DFT results

cesium lead chloride (100) covered by indium(101)
functional: r2SCAN+rVV10 with HSE06 band edges
remark: this method failed a lab check: a barrier's change between two metals on one substrate
barrier height ΦBp: 0.959 eV

vanadium aluminum carbide (0001)/monoclinic HZO(102) [ferroelectric hafnia (210)]
functional: r2SCAN+rVV10
remark: this method failed a lab check: work of separation
work of interfacial separation: 1.99 J/m²